PdPtS₂ (I4₁22, No. 98); revTPSS; excess enthalpy over a mechanical mixture of P42/mmc PtS and P42/mmc PdS: -1.102 meV atom⁻¹